Calculated properties

ordered Ta0.5Nb0.5O2 (C2/m, no. 12)
functional: HSE06
calculated Eg (direct): 1.15 eV
calculated band gap including spin-orbit coupling: 0.84 eV